crystal  system  theory  remark  result
bare Cu(111)  reaction [C6H6N]* + TiBr4 → Br* + [C6H6N]TiBr3 at a full inhibitor layer of aniline (bound by aniline → C6H6N* + ½ H2; 5.4 per nm²), less one molecule per cell,, 1.48 nm² cell, gas at 10 Pa  transition-state theory on optB88-vdW//r2SCAN+rVV10  not checked against measurements; a lower path may exist; from a constrained structure, not a true saddle; the top may be a constrained point on the way into the layer; with estimated vibrations  log₁₀ of the net reaction rate per surface site (s⁻¹) at 250 °C, side reactions ignored -11.3; log₁₀ of the net reaction rate per surface site (s⁻¹) at 400 °C, side reactions ignored -8.8; log₁₀ of the net reaction rate per surface site (s⁻¹) at 550 °C, side reactions ignored -7.2
bare Ru(10-10) surface  reaction Ru(EtCp)2 → Ru(EtCp)* + EtCp* (Ru(EtCp)2 = bis(ethylcyclopentadienyl)ruthenium), 0.92 nm² surface unit cell, gas-phase pressure of 10 Pa  transition-state theory on rev-vdW-DF2//r2SCAN+rVV10  this method missed its lab check on sticking probabilities; a higher saddle may lie on the way; crowded by its periodic images; its electronic state is in doubt; r2SCAN+rVV10's magnetism here may be an artefact; the adsorbed molecule has a nearly broken bond; the product can fall back, so it assumes a further step that takes 1 s; the saddle may be that of another motion; with estimated vibrations  log₁₀ of the net reaction rate per surface site (s⁻¹) at 150 °C, side reactions ignored 1.6; log₁₀ of the net reaction rate per surface site (s⁻¹) at 250 °C, side reactions ignored 1.3; log₁₀ of the net reaction rate per surface site (s⁻¹) at 350 °C, side reactions ignored 1.1; log₁₀ of the net reaction rate per surface site (s⁻¹) at 450 °C, side reactions ignored 1.0
clean (100) surface of TiN  reaction Ru(chd)(CO)3 → C9H7O3Ru* + H* (by C-H scission, on the surface's metal atoms; Ru(chd)(CO)3 = tricarbonyl(1,3-cyclohexadiene)ruthenium) at a full inhibitor layer of ethanol (bound by EtOH → C2H5O* + ½ H2; 6.7 per nm²), 1.78 nm² surface unit cell, gas-phase pressure of 10 Pa  transition-state theory on optB88-vdW//r2SCAN+rVV10  not checked against measurements; from a constrained structure, not a true saddle; its electronic state is in doubt; the final products' energy is unknown; with estimated vibrations  log₁₀ of the net reaction rate per surface site (s⁻¹) at 150 °C, side reactions ignored -37.8; log₁₀ of the net reaction rate per surface site (s⁻¹) at 250 °C, side reactions ignored -30.9; log₁₀ of the net reaction rate per surface site (s⁻¹) at 350 °C, side reactions ignored -26.2
amorphous HfO2 film surface with an areal OH density of 6.7/nm²  reaction [C6H6N]* + HfCp(OMe)3 → OMe* + [C6H6N]Hf(C5H5)(OMe)2 (HfCp(OMe)3 = (cyclopentadienyl)trimethoxohafnium) at a full inhibitor layer of aniline (bound by aniline + OH* → C6H6N* + H2O; 4.2 per nm²), 1.19 nm² surface unit cell, gas-phase pressure of 10 Pa  transition-state theory on HSE06-D3(BJ)//r2SCAN+rVV10  not checked against measurements; one patch of a glass that a learned potential made; with estimated vibrations  log₁₀ of the net reaction rate per surface site (s⁻¹) at 150 °C, side reactions ignored -21.0; log₁₀ of the net reaction rate per surface site (s⁻¹) at 250 °C, side reactions ignored -18.3; log₁₀ of the net reaction rate per surface site (s⁻¹) at 350 °C, side reactions ignored -16.5
bare W(110)  reaction Hf(NMe2)4 → C8H23HfN4* + H* (by C-H scission; Hf(NMe2)4 = tetrakis(dimethylamido)hafnium) at a full inhibitor layer of butyltrihydroxysilane (bound by Si(nBu)(OH)3 → SiC4H11O3* + ½ H2; 5.4 per nm²), less one molecule per cell,, 1.48 nm² cell, gas at 10 Pa  transition-state theory on rev-vdW-DF2//r2SCAN+rVV10  not checked against measurements; from a constrained structure, not a true saddle; the final products' energy is unknown; the reference layer relaxed to a lower form; with estimated vibrations  log₁₀ of the net reaction rate per surface site (s⁻¹) at 150 °C, side reactions ignored -63.0; log₁₀ of the net reaction rate per surface site (s⁻¹) at 250 °C, side reactions ignored -52.3; log₁₀ of the net reaction rate per surface site (s⁻¹) at 350 °C, side reactions ignored -44.9
wurtzite CoO(0001) with 5.7 bridging OH per nm² (a model of native cobalt oxide)  reaction Ru(tmm)(CO)3 → C7H5O3Ru* + H* (by C-H scission, and then H2O leaves to the gas; Ru(tmm)(CO)3 = tricarbonyl(trimethylenemethane)ruthenium) at a full inhibitor layer of ethanol (bound by EtOH + OH* → C2H5O* + H2O; 5.7 per nm²), less one molecule per cell,, 1.40 nm² surface unit cell, gas-phase pressure of 10 Pa  transition-state theory on HSE06-D3(BJ)//r2SCAN+rVV10  not checked against measurements; from a constrained structure, not a true saddle; other bonds change too; the inhibitors move aside, over an unknown barrier; with estimated vibrations  log₁₀ of the net reaction rate per surface site (s⁻¹) at 150 °C, side reactions ignored -24.6; log₁₀ of the net reaction rate per surface site (s⁻¹) at 250 °C, side reactions ignored -20.0; log₁₀ of the net reaction rate per surface site (s⁻¹) at 350 °C, side reactions ignored -16.9
a-MoO3 with 4.1 OH/nm² (Mo native oxide model)  reaction C4H12NOSi* + H2 → C4H13NOSi + H* at a full inhibitor layer of bis(dimethylamino)dimethylsilane (bound by SiMe2(NMe2)2 + H* → SiC4H12N* + C2H7N; 2.0 per nm²), 1.46 nm² surface unit cell, gas-phase pressure of 10 Pa  transition-state theory on optB88-vdW//r2SCAN+rVV10  r2SCAN+rVV10 missed its lab check on layers' densities and losses; one patch of a glass that a learned potential made; with estimated vibrations  log₁₀ of the net reaction rate per surface site (s⁻¹) at 150 °C, side reactions ignored -19.4; log₁₀ of the net reaction rate per surface site (s⁻¹) at 250 °C, side reactions ignored -14.9; log₁₀ of the net reaction rate per surface site (s⁻¹) at 350 °C, side reactions ignored -11.9; log₁₀ of the net reaction rate per surface site (s⁻¹) at 450 °C, side reactions ignored -9.7
bare Mo(110)  reaction Ru(tmm)(CO)3 → Ru(tmm)(CO)2* + CO* (Ru(tmm)(CO)3 = tricarbonyl(trimethylenemethane)ruthenium) at a full inhibitor layer of trimethoxy(propyl)silane (bound by Si(nPr)(OMe)3 → SiC5H13O2* + CH2O* + ½ H2; 2.0 per nm²), 1.54 nm² cell, gas at 10 Pa  transition-state theory on rev-vdW-DF2//r2SCAN+rVV10  not checked against measurements; from a constrained structure, not a true saddle; the inhibitors move aside, over an unknown barrier; the product can fall back, so it assumes a further step that takes 1 s; the top may be a constrained point on the way into the layer; with estimated vibrations  log₁₀ of the net reaction rate per surface site (s⁻¹) at 150 °C, side reactions ignored -9.3
α-cristobalite SiO2(101) with 4.9 single silanols per nm²  reaction O-[C3H9Si]* + MoCl5 → O-MoCl4* + [C3H9Si]Cl at a full inhibitor layer of (dimethylamino)trimethylsilane (bound by SiMe3(NMe2) + H* → SiC3H9* + C2H7N; 2.5 per nm²), less one molecule per cell,, 1.63 nm² cell, gas at 10 Pa  transition-state theory on rev-vdW-DF2//r2SCAN+rVV10  not checked against measurements; an unconfirmed saddle; with estimated vibrations  log₁₀ of the net reaction rate per surface site (s⁻¹) at 250 °C, side reactions ignored -21.5; log₁₀ of the net reaction rate per surface site (s⁻¹) at 400 °C, side reactions ignored -17.2; log₁₀ of the net reaction rate per surface site (s⁻¹) at 550 °C, side reactions ignored -14.4
AlN(0001), with NH2 on three in four of the top Al atoms and NH3 on the rest, carrying the product of RuCpEt(CO)2 → Ru(C5H5)Et(CO)* + CO  reaction Ru(C5H5)Et(CO)* + H2 → RuHEt(CO)* + CpH, 1.00 nm² surface unit cell, gas-phase pressure of 10 Pa  transition-state theory on r2SCAN+rVV10  not checked against measurements; other bonds change too; the polar slab has an unscreened field; the precursor's own reaction is doubtful; with estimated vibrations  log₁₀ of the net reaction rate per surface site (s⁻¹) at 150 °C, side reactions ignored -8.9; log₁₀ of the net reaction rate per surface site (s⁻¹) at 250 °C, side reactions ignored -6.6; log₁₀ of the net reaction rate per surface site (s⁻¹) at 350 °C, side reactions ignored -5.1; log₁₀ of the net reaction rate per surface site (s⁻¹) at 450 °C, side reactions ignored -3.9
a-Si3N4 surface at coverages of 4.3 nm⁻² for F and 4.3 nm⁻² for NH  reaction N-H* + Ru(PhEt)(Et-chd) → N-Ru(PhEt)(Et-chd·H)* (Ru(PhEt)(Et-chd) = (1-ethyl-1,4-cyclohexadiene)(ethylbenzene)ruthenium), 1.16 nm² surface unit cell, gas-phase pressure of 10 Pa  transition-state theory on ωB97M-V//r2SCAN+rVV10  r2SCAN+rVV10 missed its lab check on sticking probabilities; a lower path may exist; crowded by its periodic images; its edge-sharing tetrahedra may be unusually reactive; one patch of a glass that a learned potential made; the path runs on past a lower product; the product can fall back, so it assumes a further step that takes 1 s; the saddle may be that of another motion; the slab has a lower form; with estimated vibrations  log₁₀ of the net reaction rate per surface site (s⁻¹) at 150 °C, side reactions ignored -21.1; log₁₀ of the net reaction rate per surface site (s⁻¹) at 250 °C, side reactions ignored -20.1; log₁₀ of the net reaction rate per surface site (s⁻¹) at 350 °C, side reactions ignored -19.4; log₁₀ of the net reaction rate per surface site (s⁻¹) at 450 °C, side reactions ignored -18.8
bare β-Mo2N(001)  reaction HfCl4 → HfCl3* + Cl*, 1.44 nm² cell, gas at 10 Pa  transition-state theory on r2SCAN+rVV10  this method missed its lab check on sticking probabilities; r2SCAN+rVV10's magnetism here may be an artefact; the product can fall back, so it assumes a further step that takes 1 s; the product is barely a minimum; the slab has a lower form  log₁₀ of the net reaction rate per surface site (s⁻¹) at 150 °C, side reactions ignored -9.1; log₁₀ of the net reaction rate per surface site (s⁻¹) at 250 °C, side reactions ignored -7.2; log₁₀ of the net reaction rate per surface site (s⁻¹) at 350 °C, side reactions ignored -5.9; log₁₀ of the net reaction rate per surface site (s⁻¹) at 450 °C, side reactions ignored -4.9
amorphous InGaZnO4 film surface with an areal OH density of 6.9/nm²  reaction MoOCl4 → MoOCl3* + Cl*, 1.16 nm² surface unit cell, gas-phase pressure of 10 Pa  transition-state theory on r2SCAN+rVV10  this method missed its lab check on sticking probabilities; a higher saddle may lie on the way; includes a rearrangement of the surface; one patch of a glass that a learned potential made; other bonds change too; the adsorbed molecule has a nearly broken bond; the product can fall back, so it assumes a further step that takes 1 s; the product may have a lower form; the slab has a lower form  log₁₀ of the net reaction rate per surface site (s⁻¹) at 150 °C, side reactions ignored -4.1; log₁₀ of the net reaction rate per surface site (s⁻¹) at 250 °C, side reactions ignored -3.4; log₁₀ of the net reaction rate per surface site (s⁻¹) at 350 °C, side reactions ignored -2.9; log₁₀ of the net reaction rate per surface site (s⁻¹) at 450 °C, side reactions ignored -2.5